Simulation summary

When B on Ge's site next to a vacancy of Si in zinc-blende SiGe [F-43m] (an ordered alloy, charge -1, spin 1, about C3v symmetry, nucleus: Si with 4 Ge at 2.40 to 2.41 Å, 6.17 Å from the atom with the most spin, mean of 3 alike) is calculated with DD-PBE0 on HSE06 geometries (remark: the ground state is unsure), the net spin on the atom (in its Voronoi cell) is 0.012 electrons.
We ran r2SCAN-D4/SMD//B3LYP-D4 on the aqueous cleavage of the Si-O bond of Si(OH)2-O in the ring Si(OH)2O(SiH2O)2 (a cluster model of strained SiO2) by acid hydrolysis with H3O⁺ (3 further explicit waters, etchant at 1 mol/L, associative path) (remark: this method missed its lab check; the change with temperature is unreliable; probably too high, as the hydronium must stay beside the bond) and found that its log10 of the Eyring rate per bond in s⁻¹ (80 °C, 1 mol/L of etchant) is -1.9 and its log10 of the Eyring rate per bond in s⁻¹ (160 °C, 1 mol/L of etchant) is -1.0.